| compound | symmetry | method | result |
|---|---|---|---|
| CaIn4Pd2Si2Sr | C2 | PET-OMAD-S (machine-learned potential) | compression modulus 68 GPa |
| Cr2NiSn3 | Cmmm | PET-OMat-S (machine-learned potential) | minimum optical phonon frequency ω_min at the Γ point (imaginary modes negative) 63.61 1/cm |